Simulation summary

Calculations on a V/Ga₂AsP(001) Schottky contact with r²SCAN with HSE06 band edges (remark: this method failed a lab check: a barrier's change between two contacts on one III–V crystal; this method failed a lab check: a barrier's change between two nitrides or other such compounds on Si or Ge) yield a φBp of 0.70 eV.
With r²SCAN+rVV10 with HSE06 band edges, we obtain for Hf(10-10) (P6₃/mmc) on top of Sr₃BiN(110) (Pm-3m) (remark: this method failed a lab check: a barrier's change between two metals on one substrate) a φBp of -0.08 eV.
With r²SCAN with hybrid band edges, we obtain for the single-layer MoS₂/Sc₀.₈Y₀.₂O₁.₅ interface (remark: a learned potential made the glass; this method failed its lab check) a ΔEv (semiconductor relative to the insulator) of 0.554 eV.
Calculations on the 4H-SiC/AlN₀.₆O₀.₆ interface with r²SCAN with hybrid band edges (remark: a learned potential made the glass; this method missed its lab check) yield a ΔEv (semiconductor relative to the insulator) of 1.412 eV.